First-principles data

| Crystal | Space group | Method | Result |
|---|---|---|---|
| YNiBC | P4/nmm | DFT (r2SCAN) | density ρ 5.88 g cm⁻³; energy relative to the most stable decomposition products -23 meV atom⁻¹; cohesion energy 6.24 eV/atom; electronic DOS g(EF) 0.16 per eV per atom |
| Cs12CaHg11Sb12Se36 | Cm | hybrid DFT (HSE06) | magnetization M 0.00 Bohr magnetons per atom |